DFT results

CaCN2 (R-3m), +2.4% uniaxial strain along [11-20] by SCAN → electron effective mass 0.59 m_e